Calculated properties

* Sn3TeSe2 (Immm), 119Sn Mössbauer parameters: r2SCAN+rVV10 mean isomer shift against CaSnO3 or SnO2 3.62 mm/s
* sidorenkite (Na3MnCO7P): r2SCAN+U gap slope with pressure 6.2 meV/GPa, theoretical gap slope with log volume -0.40 eV, theoretical least direct gap slope with log volume -0.54 eV, log moment slope with log volume 0.03, hydrostatic bulk modulus 63.6 GPa
* SrAl2TeO6 (C2/c): r2SCAN shifted to the HSE06 gap refractive index at 589 nm (along b) 1.79, refractive index at 589 nm (at 20° from a) 1.81, refractive index at 589 nm (at 36° from c) 1.89
* Al2IrMgBa (P4/mmm): r2SCAN meta-GGA magnetisation 0.061 T, spin polarisation at Fermi level -16 %
* MoNaF6 (C2/m): r2SCAN+U Curie temperature 0.56 K, mean field temperature 0.73 K, Curie Weiss temperature 0.73 K, magnon bandwidth 0.66 meV, spin wave stiffness 1.9 meV Å², exchange stiffness 0.01 pJ/m
* Cu5Se2S2 (Cm): r2SCAN meta-GGA mean Bader charge (Cu) 0.54 e, mean Bader charge (Se) -0.58 e, mean Bader charge (S) -0.76 e
* SnCeLiBr6 (P-31c): r2SCAN+U net magnetic moment 0.11 μB/atom
* InPd2Mg (Cmcm): r2SCAN meta-GGA shear modulus 36.4 GPa, Young's modulus 99.2 GPa, Poisson ratio 0.36, density 8.80 g/cm³, hydrostatic bulk modulus 120 GPa, universal anisotropy index 3.6
* Zr4ON3 (Cmmm): r2SCAN meta-GGA bulk modulus 240 GPa
* MoW3V2 (C2/m): r2SCAN meta-GGA states at the Fermi level 0.48 per eV per atom
* calcium zincate (CaZn2(OH)6·2H2O): r2SCAN meta-GGA bulk modulus 36 GPa
* PtRh2Y (R-3m): r2SCAN meta-GGA interband ε2 (3 eV) 16, interband ε2 (5 eV) 6.9
* V6RhIr (Pm-3): r2SCAN meta-GGA field gradient Vzz (V) 1.17 ×10²¹ V/m², field gradient's asymmetry (V) 0.85, quadrupole coupling size (V) 1.47 MHz, highest NQR line (V) 0.290 MHz, field gradient Vzz (Rh) 0.00 ×10²¹ V/m², field gradient Vzz (Ir) 0.00 ×10²¹ V/m²
* SrCu(OH)4·H2O (P2/c): r2SCAN+U volume 9.7 Å³/atom
* Ga4Au9Ag2 (P-3m1): r2SCAN meta-GGA mean interband ε2 from 800 to 2500 nm 37
* AgBO2 (C2/m): r2SCAN meta-GGA energy above hull 76 meV/atom, cohesive energy 5.29 eV/atom, density 5.10 g/cm³
* In4PtCa (Cmcm): r2SCAN meta-GGA field gradient Vzz (Ca) 2.48 ×10²¹ V/m², field gradient's asymmetry (Ca) 0.17, quadrupole coupling size (Ca) 2.45 MHz, highest NQR line (Ca) 0.523 MHz
* Sr3Cr2O8 (P1): r2SCAN+U energy above hull 0.0 meV/atom, density 4.56 g/cm³
* Cs2Ca2US6 (C2/m): r2SCAN+rVV10 band centre from the valence band top (filled shells, S 3p) -1.26 eV
* CrTa2B6 (P6/mmm): r2SCAN meta-GGA mean interband ε2 from 800 to 2500 nm 45
* Cr3MoV4 (Pmmm): r2SCAN meta-GGA reflectance (450 nm) 57 %, reflectance (550 nm) 56 %, reflectance (633 nm) 55 %, reflectance (650 nm) 55 %
* CuKC2 (P42/mmc): r2SCAN meta-GGA energy above hull 261 meV/atom, cohesive energy 4.76 eV/atom, density 2.34 g/cm³
* CuFe2As2O10H2 (P-1): r2SCAN+U electrons per atom (filled shells, As 4s) 0.5, band centre from the valence band top (filled shells, As 4s) -8.94 eV, electrons per atom (filled shells, As 4p) 1.1, band centre from the valence band top (filled shells, As 4p) -4.87 eV, electrons per atom (filled shells, O 2p) 5.1, band centre from the valence band top (filled shells, O 2p) -2.83 eV
* C24H36F3NO2 (P1): r2SCAN+rVV10 energy above hull 149 meV/atom, cohesive energy 4.55 eV/atom, density 1.32 g/cm³
* MnZnO3 (C2/m): r2SCAN+U electron mass (at 4° from [101]) 1.8 m_e, electron mass (along b) 3.2 m_e, electron mass (at 5° from [10−1]) 3.7 m_e
* FeCo3La4O12 (P-1): r2SCAN+U volume 11.5 Å³/atom
* Hg2TlRbF8 (P2/m): r2SCAN meta-GGA mean Bader charge (Rb) 0.91 e, mean Bader charge (Tl) 1.93 e, mean Bader charge (Hg) 1.33 e, mean Bader charge (F) -0.69 e
* MnSb2N4H8S4 (C2/c): r2SCAN+rVV10 mean electron effective mass 0.51 m_e
* PaMn2Tl3Se6 (C2/m): HSE06 hybrid DFT theoretical band gap 1.69 eV
* Mg2IBr3 (P-3m1): r2SCAN+rVV10 volume 28.8 Å³/atom
* Ti2Pd2GaBi (I-42d): r2SCAN shifted to the HSE06 gap + spin-orbit coupling theoretical onset above band gap 0.39 eV, onset of direct absorption at 10 per μm 1.35 eV, direct absorption at 589 nm 74 per μm, efficiency of an ideal solar cell 0.5 μm thick by direct absorption 16.5 %
* Cs3HS2O8 (C2/m): r2SCAN shifted to the HSE06 gap refractive index at 589 nm (at 32° from c) 1.57, refractive index at 589 nm (along b) 1.59, refractive index at 589 nm (at 11° from a) 1.61